Formula; System; Functional; Remark; Integrated IR absorption intensity per cell, polarised along the surface normal [km/mol]
H–Si(100)(2×1) with one Si–H bond per dimer atom; "band of the C-C stretch of CH bonded to two C and Ru (the higher in wavenumber of 2 such; 2 modes per cell) at the reacting site after the step Si-H* + RuCp2 → Si-Ru(C5H5)* + CpH, computational cell 1.2 nm² in area"; rev-vdW-DF2; "not checked against measurements; the product may have lower forms"; 1.6
a-SiO2 surface at a coverage of 4.1 OH/nm²; "band of the Si-O stretch of OH bonded to Si (mixed with the motion of the slab's own bonds; the lower in wavenumber of 2 such; one mode per cell) at the reacting site before the step O-H* + SiPh(OMe)3 → O-SiPh(OMe)2* + MeOH, computational cell 1.5 nm² in area"; rev-vdW-DF2; "not checked against measurements; one small patch, and a learned potential made the glass; less sure, as it couples to atoms that were held"; 1.5